Pd₁₃Ge₂ (P1̄), (112̄) slab by r2SCAN+rVV10 -> specific surface energy 1.70 J/m²
Bi₃Ba₂ (Immm), (121) slab by r2SCAN+rVV10 -> specific surface energy 0.50 J/m²